DFT results

We ran r2SCAN+rVV10 on the reaction Nb-O + HF → Nb-F + H-O of one molecule with one Nb-O bond in amorphous Nb2O5 (at one 3.99 Å bond picked for a low transition state, with the attacked Nb bonded to 6 O, and the leaving O to 2 Nb at angles of 55° and 167° to the bond) (remark: this method missed its lab check on reaction energies; a learned potential made the glass; other bonds change too; the search is unsure in glasses with a metal; the molecule falls apart with no barrier; the attacked bond doesn't fully break; counted from a lower form of the glass) and found that its reaction energy (from the free gas and the empty glass, negative if favourable) is -1.52 eV.